First-principles data

## Nb_2 cluster on a 1T-HfS2 monolayer, best structure from the search, no reaction with the substrate
GGA-PBEsol results
remark: the same calculation in r2SCAN+rVV10 missed its lab check; the program warned about an electronic state
cohesive energy per atom of the adsorbed cluster, including its bonding to the surface, vs. free atoms (positive = bound): 5.72 eV